Calculated properties

With PET-OMat-S (machine-learned potential), we obtain for CrMnSb2O8 (#65) (shear strain of +0.75% between the [010] and [100] directions) a strain energy Es of 0.063 meV atom⁻¹ and a shear stress σs of 0.225 GPa.
With PET-OMAD-S (machine-learned potential), we obtain for Pb7Bi2 (#162) ((0001)-plane biaxial strain: -1.6%) a strain energy Es of 3.070 meV atom⁻¹ and an average in-plane normal stress (+ tensile, − compressive) of -1.064 GPa.
With r2SCAN meta-GGA, we obtain for WAlO4 (C2/m) (+3% biaxial strain in the (100) plane, other dimensions held) a strain energy Es of 31.66 meV atom⁻¹ and an average in-plane normal stress (+ tensile, − compressive) of 16.46 GPa.
Calculations on C20H19NO4 (#2) ((010) plane strained biaxially by -3.6%, remaining dimensions unchanged) with PET-OMAD-S+D3(BJ) (machine-learned potential) yield a strain energy Es of 1.852 meV atom⁻¹ and an average in-plane normal stress (+ tensile, − compressive) of -1.100 GPa.
With r2SCAN+D3(BJ), we obtain for MgCdSn4O6 (#6) ((001)-plane biaxial strain: +1%) a strain energy Es of 0.417 meV atom⁻¹ and an average in-plane normal stress (+ tensile, − compressive) of 0.526 GPa.
With GGA-PBEsol, we obtain for a two-dimensional (2D) nanosheet of SnInBiTe4 (uniaxial Δa/a0 = +3% at fixed transverse dimensions, with a the shortest lattice vector) a strain energy Es of 3.083 meV atom⁻¹ and an in-plane uniaxial stress (+ tensile, − compressive) of 1.572 N/m.
With SevenNet-l3i5+D3(BJ) (machine-learned potential), we obtain for Pb2ScBiO6 (R-3) (+1.5% uniaxial strain along [0001], other dimensions held) a strain energy Es of 1.581 meV atom⁻¹ and a longitudinal stress in uniaxial tension (+) or compression (−) of 2.301 GPa.
With r2SCAN meta-GGA, we obtain for Mn4N (#221) (+1.6% axial strain in the [111] direction) (remark: doubtful) a strain energy Es of 1.591 meV atom⁻¹ and a longitudinal stress in uniaxial tension (+) or compression (−) of 2.633 GPa.
With PET-OMAD-S (machine-learned potential), we obtain for Ni3AlZn2Ga (#12) ((010)-plane biaxial strain: -1.6%) a strain energy Es of 5.864 meV atom⁻¹ and an average in-plane normal stress (+ tensile, − compressive) of -4.741 GPa.
With r2SCAN meta-GGA, we obtain for HgZn4S3Se2 (#44) ((100) plane strained biaxially by +2.4%, remaining dimensions unchanged) a strain energy Es of 11.75 meV atom⁻¹ and an average in-plane normal stress (+ tensile, − compressive) of 3.515 GPa.
With GGA-PBEsol, we obtain for Sr3Sb2O8 (R-3m) (+1% biaxial strain in the (0001) plane) a strain energy Es of 0.878 meV atom⁻¹ and an average in-plane normal stress (+ tensile, − compressive) of 1.093 GPa.
Calculations on HfZn3Ga3 (#166) ((0001)-plane biaxial strain: -1.5%) with PET-MAD-S 1.6 (machine-learned potential) yield a strain energy Es of 5.324 meV atom⁻¹ and an average in-plane normal stress (+ tensile, − compressive) of -3.307 GPa.
Calculations on ZnSnCl6 (#148) ((0001)-plane biaxial strain: +1.5%) with GGA-PBEsol yield a strain energy Es of 0.957 meV atom⁻¹ and an average in-plane normal stress (+ tensile, − compressive) of 0.581 GPa.
With MACE-MPA-0 (machine-learned potential), we obtain for Co2PdSi2 (P4/mbm) (+1.2% biaxial strain in the (100) plane) a strain energy Es of 2.709 meV atom⁻¹ and an average in-plane normal stress (+ tensile, − compressive) of 3.061 GPa.
With PET-OMAD-S (machine-learned potential), we obtain for α-B (#166) ((11-20)-plane biaxial strain: +0.8%) a strain energy Es of 1.478 meV atom⁻¹ and an average in-plane normal stress (+ tensile, − compressive) of 4.115 GPa.
Calculations on AgZn5 (#65) ((001) plane strained biaxially by +2.4%, remaining dimensions unchanged) with r2SCAN meta-GGA (remark: doubtful) yield a strain energy Es of 9.432 meV atom⁻¹.